- MoSeTe (R3m): HSE06@PBE calculated band gap E_g 0.92 eV
- ScCrGe2 (Cmcm): DFT (PBEsol) magnetization M 0.40 μB/atom
- ordered CdSe0.8Te0.2 (I-4m2, #119): DFT (PBEsol) bulk modulus B_0 50 GPa
- CoPd2Si6 (P-3m1, #164): DFT (PBEsol) volume per atom 14.6 A^3/atom